Calculated properties

compound	system	method	remark	IP (G0W0) [eV]	E_vac − E_CBM (G_0W_0) [eV]
double perovskite barium indium tantalate	(1 0 0) face	G₀W₀@r²SCAN, with the vacuum from r²SCAN	from the mean of two faces 2.0 eV apart	6.32	-0.06